Simulation summary

Ca2Pd6Si [R-3m, No. 166] was studied in r²SCAN, where its density of states within about 0.2 eV of the Fermi energy equals 0.214 states/eV per atom.

GaB3N3P (11-20) [P3m1, No. 156] (7.2 Å thin film) was studied in PBEsol, where its ionisation energy equals 4.68 eV.

LaAl3O6 (001) [C2/c, No. 15] (10.9 Å thin film) was studied in LDA, where its E_vac − E_CBM equals 2.69 eV.

When undoped MnP4 (monoclinic 8-layer (8L), C2/c) is measured, the band gap is 0.28 eV (single crystal, thermal gap, twice the resistivity activation energy, resistivity vs temperature). Ru substituting for Mn (site 2 of 2) in MnP4 [Cc] (1 in 8) was studied in DD-r2SCANH, where its calculated maximum gap around the Fermi energy equals 0.983 eV, its calculated E_gap (HOMO-LUMO) equals 0.983 eV, its net magnetic moment of the simulation cell (spin only) equals 1 μ_B and its largest atomic spin magnetic moment equals 0.954 μ_B.

Within HSE06, ScAg2InO4 (11-20) [P-3m1, No. 164] (8.1 Å thin film) is found to have an E_vac − E_CBM of 3.45 eV.

Within r2SCAN+rVV10, HfCoNiGa (110) [F-43m, No. 216] (4.2 Å thin film) (remark: doubtful) is found to have a density of states within about 0.2 eV of the Fermi energy of 0.567 states/eV per atom.

Al substituting for Ni in Ti4NiC2 [Cmcm] (1 in 6) was studied in r²SCAN, where its substitution energy E_sub equals 0.56 eV.

Rb2PuO2Cl4 [C2/m, No. 12] was studied in HSE06 (remark: doubtful), where its calculated maximum gap around the Fermi energy equals 2.829 eV.

Within PBEsol, Ba2PoMnO6 (110) [Fm-3m, No. 225] (11.6 Å thin film) (remark: not the ground state; doubtful: the gap is so narrow that the bands may be crossed or inverted) is found to have a calculated VBM–CBM gap of 0.05 eV.

A (010) slab of AlNbO4 (aluminium niobate) [C2/c, No. 15] (5.0 Å thin film) was studied in SOGGA, where its ionisation energy equals 6.72 eV.

A neutral vacancy on the Ga sublattice (next to 3 P and 1 S) in In2Ga3P3S3 [Pm, No. 6] (33-atom supercell, elemental reference states) was studied in r2SCAN+D4 (remark: doubtful: it includes the strain energy of another functional's geometry), where its formation energy equals 4.45 eV.

Within HSE06, the (001) surface of Y2FeC2 [C2/m] (16.9 Å film) (remark: doubtful) is found to have a workfunction of 2.26 eV.

Within r²SCAN, La substituting for Y in YScCu2O2Se2 [P4mm, No. 99] (1-in-4 replacement) is found to have an a of 3.803 Å, a unit cell dimension c of 8.757 Å, an average bond length at the dopant site (4 nearest neighbors) of 2.391 Å and a ΔV/V (per-atom volumes) of 1.597 %.

Ta substituting for vanadium in K2NiF4-type Sr2VO4 (1-in-5 replacement) was studied in HSE06, where its net magnetic moment of the simulation cell (spin only) equals 5 μ_B and its largest atomic spin magnetic moment equals 1.026 μ_B.

Within HSE06, a neutral Li-on-Si antisite in LiScNiSi [F-43m] (32-atom cell) (remark: doubtful: the moment doesn't fit the electron count, so bands are partly filled on this k-mesh) is found to have a calculated maximum gap around the Fermi energy of 0.340 eV, a calculated E_gap (HOMO-LUMO) of 0.000 eV, a net magnetic moment of the simulation cell (spin only) of 1.25 μ_B and a largest atomic spin magnetic moment of 0.126 μ_B.

Within MS1, a neutral O vacancy in Al2CO [P-4m2] (32-atom cell, from the pure elements) is found to have a formation energy of 6.25 eV.

Co2Ge3O8 (100) [C2/m, No. 12] (4.8 Å thin film) was studied in r²SCAN, where its surface energy σ equals 0.70 J m⁻².

Within r²SCAN, a neutral Cu-on-Ni antisite in Ni2Cu13 [P-1] (30-atom cell) is found to have an average outward movement of the atoms coordinating the defect site of 0.011 Å and a maximum atomic displacement in the host lattice of 0.017 Å.

Within MACE-MPA-0 (machine-learned potential), Ti2ZnO [Cmcm] is found to have a formation energy per atom of -1.40 eV atom⁻¹.

A neutral vacancy on the As sublattice in ordered ZrCuSiAs0.5P0.5 [P4mm, No. 99] (32-atom supercell, elemental reference states) was studied in HSE06 (remark: doubtful: it includes the strain energy of another functional's geometry), where its formation energy equals 2.62 eV.

The (110) surface of TiAu2Al [P4/mmm] (8.6 Å film) was studied in PBEsol, where its magnetic moment equals 0.28 μB per atom.

Within LDA, a (110) surface slab of ScPtAgZn (roughly 9 angstroms thick) (remark: doubtful) is found to have a density of states within about 0.2 eV of the Fermi energy of 0.485 states/eV per atom.

Ir substituting for Pt (site 2 of 4) in Pt9Sn2Sb [P4/mmm, No. 123] (1-in-18 replacement) was studied in HSE06, where its density of states within about 0.4 eV of the Fermi energy equals 0.270 states/eV per atom.

Within SevenNet-l3i5 (machine-learned potential), Ti5Ru6Sb (001) [Immm, No. 71] (6.5 Å thin film) is found to have a surface energy σ of 2.43 J m⁻².

Within HISS, Mn substituting for Ru (site 3 of 3) in Ru6RhAl7 [P4/mmm] (16.7% Mn) is found to have a density of states within about 0.4 eV of the Fermi energy of 0.373 states/eV per atom, a near-E_F spin polarization of 0.80 %, a net magnetic moment of the simulation cell (spin only) of 3.225 μ_B and a largest atomic spin magnetic moment of 3.866 μ_B.

A neutral vacancy on the Ga sublattice (site 6 of 8) in ordered GaAs0.375Sb0.625 [P1, No. 1] (calculated in a cell of 32 atoms) was studied in HSE06, where its density of states within about 0.4 eV of the Fermi energy equals 0.191 states/eV per atom.

Sn substituting for Sc in wolframite-type scandium orthotantalate [P2/c, No. 13] (1-in-4 replacement) was studied in PBEsol, where its substitution energy E_sub equals 6.40 eV.

Within r²SCAN, a neutral C antisite on the N site in Y6C2N [C2/m, No. 12] (36-atom supercell, elemental reference states) is found to have a formation energy of 2.39 eV.

Within N12, Ba2Pd6AlB [C2/m, No. 12] is found to have a density of states within about 0.4 eV of the Fermi energy of 0.431 states/eV per atom.

Within r2SCAN+rVV10, a neutral Ga-on-Cu antisite in Hf2FeIr2CuGa2 [P-4m2] (32-atom cell) is found to have a density of states within about 0.4 eV of the Fermi energy of 0.505 states/eV per atom, a near-E_F spin polarization of 2.84 %, a net magnetic moment of the simulation cell (spin only) of 4.989 μ_B and a largest atomic spin magnetic moment of 1.734 μ_B.

Ga substituting for Ge in Cr3Ge [Pm-3n] (25% Ga) was studied in HSE06, where its density of states within about 0.4 eV of the Fermi energy equals 0.531 states/eV per atom.

Within LDA, ordered In0.4Ga0.6As0.2Sb0.8 (11-20) [R3m, No. 160] (4.4 Å thin film) is found to have an E_vac − E_CBM of 3.86 eV.